- α-cristobalite SiO2(101) surface with 4.9 single silanol groups per nm², band of the Si-O stretch of OH bonded to Mg and Si (one mode per cell) at the reacting site after the step Mg-O-H* + Hf(NMe2)4 → Mg-O-Hf(NMe2)3* + HNMe2 (earlier: MgCp2 binds at O-H and loses Cp as CpH, then H2O replaces the grafted group's Cp with OH, releasing CpH), simulation cell of 1.6 nm²: r2SCAN+rVV10 (remark: such values missed their lab check in r2SCAN+rVV10; the product may have lower forms) band position (harmonic approximation) 852 cm⁻¹, harmonic frequency with H replaced by D 857 cm⁻¹